{"compound": "AgBiSb2Te4", "space_group": "I4/mmm", "method": "hybrid DFT (HSE06)", "remark": "doubtful: the cell and its end members may not have kept one structure", "AgSb3Te4–AgBi3Te4 mixing energy (I4/mmm endmembers as reference) [meV per atom]": -0.006}